At the DFT (r2SCAN) level, an O atom (bonded to 2 In and 1 Ga; 3.93 Å from the defect) at an O vacancy (charge +2; the missing O was bonded to 2 Ga and 1 Zn; nearest metals Zn at 2.3 Å, Ga at 2.5 Å, Ga at 2.7 Å, In at 3.3 Å and Ga at 3.8 Å) in a-InGaZnO4 (low density, 5.24 g/cc) (remark: not checked against measurements; a learned potential made the glass; includes a lasting rearrangement of the glass; without the cell's charged background, about 0.2 eV higher per unit of positive charge; with the core hole its sign may differ) shows an initial-state oxygen 1s core-electron binding energy minus its mean value in the film without defects of 0.01 eV and an initial-state oxygen 1s core-electron binding energy minus that of the same atom without the defect of 0.02 eV.